According to PET-OMat-S (machine-learned potential), Co3Ru2PtSi3 [Amm2, #38] (remark: without LO-TO splitting) has a highest zone-center phonon frequency of 455 cm-1. At the vdW-DF-cx level, TaNbC2 [P-6, #174] shows a density of states within about 0.4 eV of the Fermi level of 0.519 states/eV per atom.